Calculations on monoclinic ZnMo2O7 (space group P21) with DFT-r2SCAN yield a clamped-ion dielectric permittivity ε(∞) of 3.13, a minimum optical phonon frequency at q = 0 of 21 1/cm and a wavenumber of the highest vibrational mode at the Brillouin zone center with TO–LO splitting of 996 1/cm.
With DFT-r2SCAN, we obtain for trigonal Ca4Ta2O9 (space group P-3c1) a mass per unit volume of 5.48 g/cm³, an energy above the convex hull of competing phases of 16 meV/atom and an E_coh of 6.65 eV/atom.
Calculations on tetragonal NaGaTe2 (space group I4/mcm) with DD-r²SCANH with spin-orbit coupling yield a computed Eg of 0.95 eV.
Calculations on the (11-2) surface plane of monoclinic Mg11V10O21 (space group Cm) with DFT-r2SCAN (remark: may be polar) yield an E_surf of 2.00 J/m².
Calculations on tetragonal NaTa6W7Sb2 (space group P4/mmm) with DFT-r2SCAN yield a heat of formation of -0.12 eV/atom.
Calculations on α-Mg2SiO4 with DFT-r2SCAN yield a self-trapping energy for holes of 0.74 eV and a self-trapped hole level depth of 2.14 eV.
With r²SCAN+rVV10, we obtain for SiTeS (space group Cc) a magnetization M of 0.00 μB per atom.
Calculations on Mg2ZnTe3O12 (space group P-31m) with DFT-HSE06 yield a heat of formation of -1.39 eV/atom.
With r²SCAN+rVV10, we obtain for hexagonal CaInPTe (space group P63mc) a volume per atom of 28.4 Å³/atom.
With DFT-r2SCAN, we obtain for scheelite-type EuWO4 an area-averaged γ of the equilibrium crystal shape (ECS) of 0.68 J/m², a proportion of the equilibrium particle surface occupied by the dominant facet type of 48 %, a particle flatness (Wulff model) of 1.19, a Wulff shape elongation of 1, a degree of sphericity of the equilibrium crystal habit of 0.93 and a 5 nm particle formation energy of -2.786 eV/atom.
Calculations on the (211) surface plane of Heusler Pd2HfAl with DFT-r2SCAN (remark: perhaps lowered by a distortion) yield an E_surf of 1.78 J/m².
With DFT-r2SCAN, we obtain for tetragonal LiBeGa4As5 (space group I-4) a minimum directional electron effective mass of 0.14 m0, an effective electron mass mn* in the direction of largest mass of 0.14 m0, a splitting between the lowest and next conduction bands at the conduction band minimum of 2.12 eV, a minimum CB to CB+1 separation ΔE_min around the CBM of 1.17 eV, a magnitude of the exchange splitting of the conduction band edge of 0.00 eV and a smallest principal effective mass of holes of 0.31 m0.